PBEsol predicts that Zr4RhGa (I422) has an elastic constant C33 of 177.5 GPa, an elastic constant C44 of 45.01 GPa, a Drude plasma energy (mean over directions) of 3.195 eV, a Drude plasma energy (in the basal plane) of 2.568 eV, a Drude plasma energy (along c) of 4.175 eV and a resistivity times mean free path, ρλ (mean over directions) of 15.91 10⁻¹⁶ Ω m². PBEsol gives Mg2Y2ZnAu3 intermetallic (I4mm, No. 107) an elastic constant C33 of 113.5 GPa, an elastic constant C44 of 37.64 GPa, a Poisson's ratio (Hill average) of 0.345, a longitudinal speed of sound in a polycrystal of 3.546 km/s, a transverse speed of sound in a polycrystal of 1.727 km/s and an elastic Debye temperature of 213.2 K. PBEsol predicts that HfW2SiC4 (P3m1, No. 156) has an elastic constant C33 of 266.6 GPa, an elastic constant C44 of 44.22 GPa, a Poisson's ratio (Hill average) of 0.395, a longitudinal speed of sound in a polycrystal of 5.276 km/s, a transverse speed of sound in a polycrystal of 2.199 km/s and an elastic Debye temperature of 316.1 K. PBEsol predicts that LuTaN2 (P63/mmc) has an elastic constant C33 of 547.4 GPa, an elastic constant C44 of 201.9 GPa, a Poisson's ratio (Hill average) of 0.215, a longitudinal speed of sound in a polycrystal of 6.192 km/s, a transverse speed of sound in a polycrystal of 3.729 km/s and an elastic Debye temperature of 546.3 K. PBEsol gives WVC2 (P-6) an elastic constant C33 of 675.0 GPa, an elastic constant C44 of 127.0 GPa, a Poisson's ratio (Hill average) of 0.304, a longitudinal speed of sound in a polycrystal of 6.952 km/s, a transverse speed of sound in a polycrystal of 3.692 km/s and an elastic Debye temperature of 562.3 K. PBEsol gives Ta3Cr5 intermetallic (P4/mmm, No. 123) an elastic constant C33 of 400.8 GPa, an elastic constant C44 of 62.83 GPa, a Poisson's ratio (Hill average) of 0.343, a longitudinal speed of sound in a polycrystal of 5.404 km/s, a transverse speed of sound in a polycrystal of 2.640 km/s and an elastic Debye temperature of 369.9 K. r²SCAN gives WC-type ZrTe an elastic constant C33 of 200.3 GPa, an elastic constant C44 of 102.9 GPa, a Poisson's ratio (Hill average) of 0.252, a longitudinal speed of sound in a polycrystal of 4.888 km/s, a transverse speed of sound in a polycrystal of 2.815 km/s and an elastic Debye temperature of 321.4 K. PBEsol predicts that Ti2Ta5Hf intermetallic (I4/mmm, No. 139) has an elastic constant C33 of 206.4 GPa, an elastic constant C44 of 55.10 GPa, a Poisson's ratio (Hill average) of 0.383, a longitudinal speed of sound in a polycrystal of 4.019 km/s, a transverse speed of sound in a polycrystal of 1.752 km/s and an elastic Debye temperature of 226.1 K.